We ran r²SCAN on HSE06 geometries on Mg on Ga's site next to S on O's site in β-Ga2O3 (C2/m) (charge 0, spin 1/2, on the O site with 3 Ga at a mean 1.91 Å and the Ga site with 6 O at a mean 2.00 Å, about C1 symmetry, nucleus: Ga with 4 O at 1.82 to 1.88 Å, 2.89 Å from the atom with the most spin) (remark: this charge is never the stable one; the isotropic part lacks core polarization; in a test radical the isotropic part was over 25% off the all-electron value) and found that its Fermi contact term for ⁶⁹Ga is -38.6 MHz and its axial hyperfine coupling constant b of ⁶⁹Ga (with A∥ = a + 2b) is -1.05 MHz.

We ran PBEsol on HSE06 geometries on Li on Ga's site next to Mn on Ga's site in wurtzite GaN (P63mc) (charge +1, spin 1/2, about Cs symmetry, nucleus: Ga with 4 N at 1.92 to 2.03 Å, 3.2 Å from the atom with the most spin, mean of 2 alike) (remark: the ground state is unsure; may not be the lowest state of this charge; may be spin-contaminated; the isotropic part lacks core polarization) and found that its Fermi contact term for ⁶⁹Ga is 58.4 MHz and its axial hyperfine coupling constant b of ⁶⁹Ga (with A∥ = a + 2b) is 5.16 MHz.